Calculated properties

When the band of the bend of OH bonded to Si (one mode per cell) at the reacting site after the step O-H* + Hf(NEtMe)4 → O-Hf(NEtMe)3* + HNEtMe on OH-terminated α-cristobalite SiO₂(101) with 4.9 single Si-OH groups per nm² (1.6 nm² surface cell) is calculated with rev-vdW-DF2 (remark: not checked against measurements; the product may have lower forms), the absolute IR intensity A per cell (E-field perpendicular to the surface) is 17 km/mol.
When a vacant Al site on the Al–Cu-terminated (20-1) surface of the C2/m phase of CuAl (β = 125° unit cell, top atoms displaced to the lowest-energy structure found in the original surface cell) is calculated with RPBE (remark: the same calculation in r2SCAN missed its lab check on pure metals' adatoms; its lowest form is Cu vacancy plus Cu on Al's site; this form of the face wouldn't be stable in equilibrium), the activation energy for migration along [0-10] is 0.50 eV, the Q∥ (E_f + Em) for diffusion parallel to [0-10], stoichiometric crystal at 300 °C is 0.84 eV, the Em along [0-10] (from the lowest metastable state on the path) is 0.46 eV, the activation energy for migration across [0-10] is 0.99 eV, the total activation energy of diffusion (E_form + E_mig), direction perpendicular to [0-10], stoichiometric crystal at 300 °C is 1.32 eV and the TS energy across [0-10] relative to the unreconstructed defect is 0.95 eV.
We ran r2SCAN meta-GGA on an O atom (bonded to 1 In, 1 Ga and 1 Zn; 3.86 Å from the defect) at interstitial H (charge -1; as a hydroxyl; nearest metals Ga at 2.4 Å, Zn at 2.7 Å, Ga at 2.8 Å, Zn at 2.8 Å and Zn at 3.0 Å) in amorphous In-Ga-Zn-O (In:Ga:Zn = 3:1:1) (remark: not checked against measurements; a learned potential made the glass; it may ionize in a larger cell; metals trap two of the electrons, and in HSE06 such forms are almost never as stable as charge +1; includes a lasting rearrangement of the glass; without the cell's charged background, about 0.2 eV higher per unit of positive charge; with the core hole its sign may differ) and found that its initial-state chemical shift of the O 1s binding energy from its mean in the defect-free film is -0.27 eV and its initial-state O 1s core-level binding energy shift relative to the same atom in the defect-free structure is 0.03 eV.
When an isolated pair of neutral C and N atoms (lowest electronic state found, spin-unrestricted) is calculated with scalar-relativistic r²SCAN, the 2M_S at R = 0.6 Å is 1, the 2M_S at R = 0.7 Å is 1, the 2M_S at R = 0.8 Å is 1, the 2M_S at R = 0.9 Å is 1 and the 2M_S at R = 1 Å is 1.
We ran RPBE//r²SCAN+rVV10 on the reaction N(g) → N(surface) on Ir(111) slab, initially bare, with N surface coverage of 11.8 atoms per square nanometre (0.76 nm² supercell) (remark: r2SCAN+rVV10 missed its lab check) and found that its average ΔE of reaction over the coverage range from zero to the present coverage is -4.11 eV.
We ran rev-vdW-DF2 on the step in which adsorbed CCHC(C)O and adsorbed O react to give adsorbed CCC(C)O and adsorbed OH on Mo(321) and found that its C–H distance in the transition state, breaking bond is 1.51 angstrom, its TS H···O distance (bond formation) is 1.13 angstrom, its rigid-slab imaginary frequency at the first-order saddle point, given as a positive number is 1144 cm⁻¹, its q_Bader(ads) at the TS is -3.14 e and its ΔZPE‡ (forward) is -0.13 eV.
We ran DFT (PBEsol) on hcp Ru (11-21)[1-100] symmetric tilt grain boundary containing Zn (Γ = 1/0.84 atoms/nm²) (remark: only its sign in r2SCAN was checked against measurements) and found that its Rice-Wang change in work of separation per solute atom, solute left in its as-cleaved position (negative if embrittling) is -1.37 eV.
When wurtzite MgO with 1 Be for Mg in 16 formula units (stress-free) is calculated with HSE06 on r²SCAN+rVV10 geometries (remark: not checked against measurements; the wurtzite cell's phonons weren't tested), the energy relative to the rock-salt phase is 74.0 meV per formula unit.
When neutral Si–Ge bond hydrolysis in SiH(SiH₃)₂–GeH₃ (SiGe cluster model) in water (direct pathway with no adduct intermediate, in pure water, 3 extra water molecules treated explicitly) is calculated with ωB97M-V/SMD//B3LYP-D4 (remark: this method missed its lab check; the change with temperature is unreliable; ωB97M-V's barriers for Ge and SiGe are far above those from measured etch rates), the free energy of activation ΔG_act (80 °C, max. rise from reactants or any prior minimum) is 141.6 kJ mol⁻¹, the log₁₀(k_TST/s⁻¹) per bond (pure H₂O, 80 °C) is -8.1, the free energy of activation ΔG_act (160 °C, max. rise from reactants or any prior minimum) is 153.6 kJ mol⁻¹ and the log₁₀(k_TST/s⁻¹) per bond (pure H₂O, 160 °C) is -5.6.
When an In atom (bonded to 5 O at 2.01 to 2.45 Å) in amorphous In-Ga-Zn-O (In:Ga:Zn = 2:1:1) (no defects, quench #3) is calculated with r²SCAN with semicore states (remark: such values missed their lab check, which had only other elements; a learned potential made the glass), the ¹¹⁵In quadrupole coupling C_Q (eQV_zz/h) is -432 MHz.
We ran PBEsol on HSE06 geometries on a gallium–phosphorus divacancy (VGa–VP) in zinc-blende gallium phosphide (space group F-43m, #216) (charge +1, spin 1/2, about Cs symmetry, nucleus: P with 4 Ga at 2.36 to 2.38 Å, 3.84 Å from the atom with the most spin) (remark: the isotropic part lacks core polarization; in a test radical the isotropic part was over 25% off the all-electron value) and found that its ³¹P isotropic hyperfine interaction a_iso is 27.7 MHz and its b(³¹P) (A∥ = a + 2b) is 16.5 MHz.
When FE Hf₀.₅Zr₀.₅O₂(111) (Pca2_1) between (111)-oriented iridium plates with no voltage across them (6 cation planes in the ordered alloy film, lattice mismatch taken up by straining the fcc iridium, sharp-interface monodomain model, polarization relative to the cubic fluorite parent) is calculated with PBEsol on r²SCAN+rVV10 geometries (remark: the same calculation in HSE06 missed its lab check), the electron injection barrier at the electrode from which the polarization points away is 1.84 eV, the conduction-band offset from the electrode Fermi level (P toward the interface) is 1.97 eV, the depth of the valence-band maximum below the electrode Fermi level (P away from the interface) is 2.16 eV and the φBp at the interface where P points from the film into the electrode is 2.04 eV.
We ran PBEsol ΔSCF on r²SCAN geometries on Al on Ga's site next to Li on Zn's site in InGaZnO4 (space group P2/m) (Ga and Zn ordered in rows, charge -1, atom: O with 1 Ga at 1.85 Å, 1 Zn at 1.95 Å, 1 Al at 1.98 Å and 1 Li at 1.99 Å, 2.0 Å from the defect) (remark: such values missed their lab check) and found that its O 1s binding energy shift with respect to the corresponding site in the pristine bulk is -0.62 eV and its O 1s core-level binding energy shift relative to the average over O sites in the perfect crystal is -0.52 eV.
When the gas-phase reaction Rh(MeCp)(chd) + NH3 → Rh(NH2)(chd) + MeCpH (chd: 1,3-cyclohexadiene) is calculated with PBE0-D3(BJ) (remark: not checked against measurements; the saddle lies below the separated products; the barrier from the reactants' complex may be much higher), the apparent enthalpy barrier of the single step at 298 K, relative to infinitely separated reactants is 149.0 kJ mol⁻¹ and the ΔS‡ (298 K, 1 bar), one step, relative to separated reactants is -151 J/(mol K).
We ran BEEF-vdW on rescaled rev-vdW-DF2 geometries on Ni in place of one Si atom 4.9 Å below the Ni/Si-terminated NiSi(111) surface (shortest axis b, longest axis c) (remark: the same calculation in rev-vdW-DF2 missed its lab check on pure metals) and found that its Ni-for-Si replacement energy (reference states: ferromagnetic solid for Ni, elemental solid for Si) is 1.26 eV.
We ran ωB97M-V//ωB97X-D3(BJ) on the gas-phase dissociation SeF4⁺ → SeF3⁺ + F (remark: not checked against measurements) and found that its energy change on dissociation at 0 K is 0.24 eV.
When the reaction Cu(hfac)* + O* → Cu(CF3C(O)CC(CF3)O)* + OH* on Cu(111) (hfac: hexafluoroacetylacetonate) is calculated with harmonic transition-state theory on RPBE//rev-vdW-DF2, the 200 °C forward rate constant per site at unit coverages, log10(k/s⁻¹) is -11.7, the 300 °C forward rate constant per site at unit coverages, log10(k/s⁻¹) is -7.5, the 400 °C forward rate constant per site at unit coverages, log10(k/s⁻¹) is -4.4 and the log10 of the site-normalized backward rate constant in s⁻¹ at unit coverages, 300 °C is 1.1.
We ran r²SCAN with half a core hole on an O atom (of a hydroxyl; neighbours Ga at 1.92 Å (which has 4 O), Ga at 1.99 Å (5 O); H at 0.981 Å; 0.98 Å from the defect) at interstitial H (charge +1; as a hydroxyl; nearest metals Ga at 2.4 Å, Ga at 2.4 Å, Ga at 2.7 Å, Ga at 2.8 Å and Ga at 3.2 Å) in amorphous In-Ga-Zn-O (In:Ga:Zn = 1:2:1) (remark: such values missed their lab check; a learned potential made the glass; includes a lasting rearrangement of the glass) and found that its O K-edge absorption onset shift relative to the same atom without the defect is 0.96 eV and its O K-edge XAS centroid shift vs. the same atom in the defect-free structure is 1.07 eV.
When the reaction IrCp(CO)2(g) → Ir(s) + 19/4 C(s) + CO2(g) + 5/4 CH4(g) is calculated with rev-vdW-DF2 (remark: this method missed its lab check, putting depositions too far uphill), the electronic energy of reaction is -3.67 eV, the reaction Gibbs energy at 200 °C with all gaseous species at partial pressures of 1 bar is -4.13 eV, the reaction Gibbs energy at 300 °C with all gaseous species at partial pressures of 1 bar is -4.22 eV and the reaction Gibbs energy at 400 °C with all gaseous species at partial pressures of 1 bar is -4.30 eV.
When gas-phase CO elimination from Au(CO)⁺ leaving bare Au⁺ is calculated with ωB97M-V//ωB97X-D3(BJ) (remark: not checked against measurements; unsure, as CCSD(T) disagrees), the energy change on dissociation at 0 K is 2.02 eV.
We ran r2SCAN meta-GGA on the Σ33(225)[1-10] symmetric tilt GB in fcc Al (remark: not checked against measurements; a lower structure may exist; may depend on the cell's size) and found that its W_sep (to plain, relaxed crystal faces) is 1.75 J m-2.
We ran transition-state theory on r²SCAN+rVV10 on the reaction MoF6 → MoF5* + F* at a full inhibitor layer of (dimethylamino)trimethylsilane (bound by SiMe3(NMe2) + H* → SiC3H9* + C2H7N; 2.7 per nm²) on amorphous Al₂O₃ with 7.2 OH/nm² (1.11 nm² supercell, gas pressure 10 Pa) (remark: not checked against measurements; one patch of a glass that a learned potential made; the slab has a lower form; with estimated vibrations) and found that its log10 of the frequency factor for reaction of the adsorbed molecule in s⁻¹ at 400 °C is 10.3 and its log10 k_fwd (k_fwd in s⁻¹, adsorbed reactant) at 400 °C is -6.2.
When an Y-on-Si substitution (YSi) in beta-silicon nitride (space group P6₃/m, #176) (net spin moment: 1 μB for charge 0, 0 μB for charge -1) is calculated with r2SCAN meta-GGA, the mass-weighted displacement ΔQ between charge states 0 and -1 is 0.87 amu^½ Å and the largest atomic displacement between the 0 and -1 charge states is 0.08 angstrom.
When dissociation of H from adsorbed SiH₃OC(CH₃)(CHC(CH₃)(O)), leaving SiH₂OC(CH₃)(CHC(CH₃)(O))* with H* also adsorbed, on the Si-terminated (111) facet of CoSi₂ is calculated with harmonic transition-state theory on RPBE//rev-vdW-DF2 (remark: a lower, chelated state may have been missed; the saddle is mainly another motion than the bond's breaking; the reactant is unbound in this method, so this means little), the log10 k_fwd (s⁻¹) at 200 °C is 8.5, the log10 k_fwd (s⁻¹) at 300 °C is 9.1 and the log10 k_fwd (s⁻¹) at 400 °C is 9.5.
We ran r2SCAN meta-GGA on a Ga atom (bonded to 4 O; 3.34 Å from the defect) at interstitial H (charge -1; as H on metal; nearest metals Ga at 1.5 Å, Ga at 2.9 Å, Ga at 2.9 Å, Ga at 3.0 Å and Ga at 3.3 Å) in amorphous Ga₂O₃ (remark: such values missed their lab check; a learned potential made the glass; usually not the lowest form at this charge) and found that its ⁷¹Ga quadrupole coupling C_Q (eQV_zz/h) is 24.8 MHz and its η (EFG) is 0.17.
When hydrogen interstitial (H_i) in amorphous Ga-Zn oxide with Ga:Zn = 1:1 (simulation cell of 162 atoms, sample ID 6, Fermi level at the conduction band bottom, energies vs. ½H₂) is calculated with r2SCAN meta-GGA (remark: a learned potential made the glass; not checked against measurements; includes a lasting rearrangement of the glass), the minimum formation energy across sites in the -1 charge state (O–H configuration with two electrons trapped nearby) is 0.43 eV.
We ran a mean-field microkinetic model on RPBE//rev-vdW-DF2 (worse than guessing on published processes) on thermal ALD of Al3Ti on Al-terminated Al3Ti(110) from Ti(CH3)2Cp2, then AlCl3, then H2 (doses: 10 Pa for 2 s then 100 Pa for 10 s then 100 Pa for 10 s, with 5 s purges) (remark: this model missed its lab check; the model has no sink for the precursor's carbon, so any that stays limits growth; saturation is unsure, as dense layers rebuild the surface; no growth of Al3Ti; that may be false, as this functional puts deposition too far uphill) and found that its net number of Al atoms deposited per unit area per cycle at 100 °C is 0.00 atoms/nm², its net number of Ti atoms deposited per unit area per cycle at 100 °C is 0.00 atoms/nm², its net number of Al atoms deposited per unit area per cycle at 200 °C is -0.064 atoms/nm² and its net number of Ti atoms deposited per unit area per cycle at 200 °C is -0.021 atoms/nm².
We ran r²SCAN+rVV10 on a surface Ru atom (bonded to H, 6 Al and 4 Ru, and to C and B of the adsorbate; 0.1 Å above the adsorbate-free surface's top heavy atom; one of 2 alike) beside intact adsorbed BMe3 on pristine RuAl(110) (adsorbed at a surface density of 1.00 × 10¹⁴ per cm²) and found that its bond length between surface Ru and adsorbate B is 2.59 angstrom.
We ran r2SCAN meta-GGA on an extra Sr atom in fluorosilicate glass (SiOF) with 7% F (charge +1, mean over cells' lowest sites) (remark: this method missed its lab check; the glass is a bond-switching model) and found that its dNN of Sr is 2.59 angstrom.
When gaseous [BF3]2 is calculated with PBE0-D3(BJ), the B-F bond length (central atom to ligand) is 1.309 angstrom, the IAO atomic charge at the B centre is 1.06 e, the central-atom B charge from Bader charge analysis is 2.48 e and the d(M···M), M = central atom is 3.460 angstrom.
When a substitutional Au dopant (AuSi) in c-silicon (ground-state structure at each charge state q) is calculated with HSE06 hybrid DFT (remark: the spin is unsure), the hydrostatic strain-induced shift in formation energy for charge state q = -1 at ΔV/V = -1.5%, with EF at the valence band maximum is 18 meV, the hydrostatic strain-induced shift in formation energy for charge state q = -1 at ΔV/V = +1.5%, with EF at the valence band maximum is -20 meV, the strain-induced change in formation energy of the defect in charge state -1 with the Fermi level at the valence band maximum, most favourable orientation, (001) biaxial strain of -2% is -252 meV, the strain-induced change in formation energy of the defect in charge state -1 with the Fermi level at the valence band maximum, most favourable orientation, (001) biaxial strain of +2% is -517 meV, the E_form(ε = -1%) − E_form(ε = 0), uniaxial σ ∥ [110], q = -1, EF = EV, lowest-energy orientation is -124 meV and the E_form(ε = +1%) − E_form(ε = 0), uniaxial σ ∥ [110], q = -1, EF = EV, lowest-energy orientation is -122 meV.
We ran r2SCAN meta-GGA on a N interstitial (Nᵢ) in wurtzite gallium nitride (space group P6₃mc, #186) (charge +3, atom: Ga with 3 N at 1.87 to 1.88 Å, 2.5 Å from the defect) and found that its QTAIM atomic charge of Ga in the ground state is 1.55 e and its Δq_Bader(Ga) relative to the pristine bulk is -0.06 e.